Calculated properties

[rev-vdW-DF2//r²SCAN+rVV10] Si0.5Ge0.5(100)-(2×1), with one H on each dimer atom, after replacing 1.6 H per nm² by Br, removal of one surface atom as SiBr(g), 1.23 nm² cell (remark: not checked against measurements; an upper bound; one random arrangement of the alloy): lowest removal energy found among the sites, with any ligands supplied by the surface = 5.54 eV
[RPBE//r²SCAN+rVV10] (0001) surface of β-Si3N4 carrying 6.0 fluorine atoms and 6.0 NH groups per nm², following HF adsorption to a coverage of 0.7 nm⁻², removal of one surface atom as SiF4(g), 1.50 nm² cell (remark: not checked against measurements; an upper bound): lowest removal energy found among the sites, with any ligands supplied by the surface = 3.93 eV
[RPBE//r²SCAN+rVV10] S-adsorbed Al(110) (θ = 17.8 S/nm², initially adsorbate-free surface), removal of one surface atom as Al(g), 0.90 nm² cell (remark: not checked against measurements; a rebuilt layer, which a real surface needn't reach; an upper bound): lowest removal energy found among the sites, with any ligands supplied by the surface = 3.82 eV
[RPBE//r²SCAN+rVV10] initially bare AlN(10-10), after replacing 3.2 N per nm² by 3 Br each, removal of one surface atom as AlBr3(g), 0.93 nm² cell (remark: not checked against measurements; a rebuilt layer, which a real surface needn't reach; an upper bound): lowest removal energy found among the sites, with any ligands supplied by the surface = 0.95 eV
[RPBE//r²SCAN+rVV10] wurtzite-phase ZnO(0001), hydroxylated at 5.6 bridging OH per nm², with a subsequently adsorbed load of 1.8 HCl per nm², removal of one surface atom as ZnCl2(g), 1.08 nm² cell (remark: not checked against measurements; a rebuilt layer, which a real surface needn't reach; an upper bound; the polar slab has an unscreened field): lowest removal energy found among the sites, with any ligands supplied by the surface = 3.14 eV
[rev-vdW-DF2//r²SCAN+rVV10] initially bare (110) surface of rutile TiO2 after exchanging 3.5 oxygen atoms per square nanometer for 2 bromine atoms apiece, removal of one surface atom as TiBr4(g), 1.15 nm² cell (remark: not checked against measurements; an upper bound; sensitive to the slab's thickness): lowest removal energy found among the sites, with any ligands supplied by the surface = 2.09 eV
[r²SCAN+rVV10] O-adsorbed Pt(111) (θ = 11.2 O/nm², initially adsorbate-free surface), removal of one surface atom as Pt(g), 0.80 nm² cell (remark: not checked against measurements; a rebuilt layer, which a real surface needn't reach; an upper bound; r2SCAN+rVV10's magnetism here may be an artefact): lowest removal energy found among the sites, with any ligands supplied by the surface = 6.57 eV
[r²SCAN+rVV10] H-adsorbed Pd(111) (θ = 7.6 H/nm², initially adsorbate-free surface), removal of one surface atom as Pd(g), 0.79 nm² cell (remark: not checked against measurements; an upper bound; its electronic state is in doubt; r2SCAN+rVV10's magnetism here may be an artefact): lowest removal energy found among the sites, with any ligands supplied by the surface = 5.49 eV
[r²SCAN+rVV10] H-terminated Si(110) (one H per top Si atom) with 1.6 HCl per nm² adsorbed, removal of one surface atom as SiCl2(g), 1.25 nm² cell (remark: not checked against measurements; a rebuilt layer, which a real surface needn't reach; an upper bound): lowest removal energy found among the sites, with any ligands supplied by the surface = 1.97 eV
[rev-vdW-DF2//r²SCAN+rVV10] initially unpassivated TiN(100) with oxygen adsorbed to an areal density of 1.4 atoms/nm², removal of one surface atom as NO(g), 0.71 nm² cell (remark: not checked against measurements; a rebuilt layer, which a real surface needn't reach; an upper bound): lowest removal energy found among the sites, with any ligands supplied by the surface = 6.92 eV
[rev-vdW-DF2//r²SCAN+rVV10] Ir(111), with a quarter layer of O in fcc hollows (2×2), after adsorbing 7.9 Cl per nm², removal of one surface atom as IrCl(g), 1.02 nm² cell (remark: not checked against measurements; an upper bound): lowest removal energy found among the sites, with any ligands supplied by the surface = 5.85 eV
[r²SCAN+rVV10] hydroxylated monoclinic ZrO2(-111), with 4.5 bridging OH per nm², after adsorbing 4.5 HCl per nm², removal of one surface atom as H2O(g), 1.33 nm² cell (remark: not checked against measurements; a rebuilt layer, which a real surface needn't reach; an upper bound): lowest removal energy found among the sites, with any ligands supplied by the surface = 1.28 eV
[HSE06//r²SCAN+rVV10] HBr-treated Al2O3(0001) (alpha phase, bare before treatment, 10.2 molecules adsorbed per nm²), removal of one surface atom as H2O(g), 1.37 nm² cell (remark: not checked against measurements; a rebuilt layer, which a real surface needn't reach; an upper bound): lowest removal energy found among the sites, with any ligands supplied by the surface = 0.68 eV
[r²SCAN+rVV10] OH-covered amorphous HfO2 (6.7 nm⁻²) at a HF coverage of 0.8 nm⁻², removal of one surface atom as H2O(g), 1.20 nm² cell (remark: not checked against measurements; a rebuilt layer, which a real surface needn't reach; an upper bound; one patch of a glass that a learned potential made): lowest removal energy found among the sites, with any ligands supplied by the surface = 0.94 eV
[RPBE//r²SCAN+rVV10] Br-adsorbed Cu(110) (θ = 5.6 Br/nm², initially adsorbate-free surface), removal of one surface atom as Cu(g), 0.72 nm² cell (remark: not checked against measurements; an upper bound): lowest removal energy found among the sites, with any ligands supplied by the surface = 3.45 eV
[rev-vdW-DF2//r²SCAN+rVV10] initially bare Ge(100), with buckled dimers (p(2×2)), after adsorbing 1.6 H per nm², removal of one surface atom as GeH2(g), 1.28 nm² cell (remark: not checked against measurements; an upper bound): lowest removal energy found among the sites, with any ligands supplied by the surface = 4.02 eV